Compound  Space group  Case  Method  Remark  Result
Mg3CdTe4 (magnesium cadmium telluride)  P-43m  K interstitial, ordered alloy  r²SCAN+rVV10  the guest may have taken a host atom's site; this charge state isn't settled  potassium Bader net charge at a total defect charge of -1 0.74 e
Si2CN4  Aea2  K interstitial  r2SCAN  this charge state isn't settled  potassium Bader net charge at a total defect charge of -1 0.84 e; potassium Bader net charge at a total defect charge of -3 0.82 e